Formula & Space group & System & Theory & Remark & Result \\
\hline
Pt4Ag5 & I4/mmm & - & SevenNet-l3i5 (machine-learned potential) & - & bulk modulus 149 GPa \\
Ge$_{8}$SiC & Imm2, orthorhombic & antimony atom occupying a silicon lattice site, 1 in 5 & HSE06 & doubtful: it includes the strain energy of another functional's geometry & substitution energy 0.89 eV \\
Rh$_{4}$Co(110) & I4/m, tetragonal & 4.2 Å film & HISS & doubtful: it includes the strain energy of another functional's geometry & surface energy 1.95 J/m² \\
V$_{4}$N$_{3}$ & - & (100) surface slab, about 8 Å thick, with Fe for the outermost V & r2SCAN & doubtful & net magnetic moment 0.87 μB per atom \\
MoReS$_{4}$ & C2/m, monoclinic & 2D sheet, 1 layer & r2SCAN+D3(BJ) & - & cleavage energy 0.43 J/m² \\
In2AlP3 & Cmc21 & - & r2SCAN & - & volume 23.9 Å³ per atom \\
Pd$_{2}$CuSn & Pmmm, orthorhombic & neutral interstitial hydrogen, 32-atom cell & HSE06 & - & density of states within about 0.4 eV of the Fermi level 0.359 states/eV per atom \\
cesium manganese bromide(10-10) & P6$_{3}$/mmc, hexagonal & 19.6 Å film & PBEsol & not the ground state & largest spin moment on one atom 4.457 μB \\